Calculations on Tl2RbCsCl6 in F-43m with WC (remark: doubtful: it includes the strain energy of another functional's geometry) yield an energy of mixing ΔE_mix (reference states: CsTlCl3 and RbTlCl3, both in space group Fm-3m) of 0.023 meV atom⁻¹.